DFT results

| compound | space group | method | result |
|---|---|---|---|
| Ba2Rh4Sn3Sb | #115 | r²SCAN | average net Bader charge per Ba atom 1.27 e; average net Bader charge per Rh atom -0.84 e; average net Bader charge per Sn atom 0.27 e; average net Bader charge per Sb atom 0.01 e |
| Na2ScPuTe4 | #10 | r²SCAN+rVV10 | average net Bader charge per Na atom 0.85 e; average net Bader charge per Sc atom 1.72 e; average net Bader charge per Pu atom 1.59 e; average net Bader charge per Te atom -1.26 e |
| HfTa3C4 | #221 | r²SCAN | average net Bader charge per Hf atom 2.03 e; average net Bader charge per Ta atom 2.01 e; average net Bader charge per C atom -2.02 e |
| Nb2OsB2 | #128 | r²SCAN | average net Bader charge per Nb atom 1.41 e; average net Bader charge per Os atom -0.87 e; average net Bader charge per B atom -0.97 e |
| Fr2NaLaCl6 | #225 | r²SCAN+rVV10 | average net Bader charge per Fr atom 0.89 e; average net Bader charge per Na atom 0.88 e; average net Bader charge per La atom 2.09 e; average net Bader charge per Cl atom -0.79 e |
| ScAl8 | #139 | r²SCAN | average net Bader charge per Sc atom 1.27 e; average net Bader charge per Al atom -0.16 e |
| Ca9Y3Co4O24 | #1 | r²SCAN+U | average net Bader charge per Ca atom 1.58 e; average net Bader charge per Y atom 2.22 e; average net Bader charge per Co atom 1.75 e; average net Bader charge per O atom -1.16 e |
| α-GaPO4 | - | r²SCAN | average net Bader charge per Ga atom 2.08 e; average net Bader charge per P atom 3.91 e; average net Bader charge per O atom -1.50 e |